Simulation summary

Ni2Ce3B2N3 (I4/mmm) / r²SCAN / elastic constant (C11): 254 GPa / elastic constant (C12): 122 GPa / elastic constant (C13): 95.3 GPa / elastic constant (C33): 300 GPa / elastic constant (C44): 92.0 GPa / elastic constant (C66): 121 GPa